Calculated properties

r2SCAN predicts that the (0 1 0) facet of PdNi3 (space group C2/m) (7.7 Å thick film) has a magnetization M of 0.69 Bohr magnetons per atom.
PBEsol gives substitutional Zn on the Au site (ZnAu) in Lu2Au2In (space group P4/mbm) (substitution level 1/12) a substitutional energy of 1.00 eV.
r2SCAN predicts that VNbO4 (space group Pmma) has a theoretical energy band gap of 0.22 eV.
r2SCAN gives NiAl5 (space group P-3m1) an average volume per atom of 14.7 Å³/atom.
PBEsol gives the (11-20) surface of BaLa2Co (space group R-3m) (6.0 Å film) an E_surf of 0.68 J/m^2.
HSE06 predicts that substitutional S on the N site (SN) (site 1 of 4) in TiNbW4N6 (space group Pmm2) (substitution level 1/12) has a substitutional energy of 2.32 eV.
rVV10 predicts that a nanosheet of MnAs2F12 (space group P-1) (2 monolayers) has an energy of cleavage of 0.23 J/m^2.
BEEF-vdW predicts that the (0 0 1) facet of UPt (space group Cmcm) (6.0 Å thick film) has a magnetization M of 1.02 Bohr magnetons per atom.
r2SCAN gives substitutional Mo on the Hf site (MoHf) in HfTiGa2 (space group P4/mmm) (substitution level 1/8) a unit cell dimension a of 4.060 Å, a c-axis length of 4.020 Å, an average of the 12 shortest interatomic distances from the doping site of 2.803 Å and a volume change per atom of -1.346 %.
MS1 predicts that Zr6AlGa2N3 (space group C2/m) has a DOS near E_F (about ±0.4 eV) of 0.362 states/eV per atom.
r2SCAN gives the (110) surface of ZrPdAg (space group I4mm) (12.3 Å film) a theoretical energy band gap of 0.00 eV.
HSE06 predicts that Ba substituting for Rb (site 2 of 2) in Rb4KH5 (space group R-3m) (1 in 12) (remark: doubtful: it includes the strain energy of another functional's geometry) has a substitutional energy of 0.31 eV.
r2SCAN gives substitutional Al on the Pd site (AlPd) (next to 4 Co, 5 Ni and 3 Pd) in Co2Pd3Ni3 (space group Cm) (substitution level 1/9) a substitutional energy of -1.58 eV.
MACE-MPA-0 (machine-learned potential) predicts that ScMnSi (space group P4/nmm) has a B_0 of 100 GPa.
AM05 gives the (010) surface of Cs4RhO4 (space group C2/m) (13.2 Å film) a magnetization M of 0.33 Bohr magnetons per atom.
r2SCAN predicts that the (0 1 0) facet of Ir2Pt (space group Cmcm) (11.6 Å thick film) has an E_surf of 2.36 J/m^2.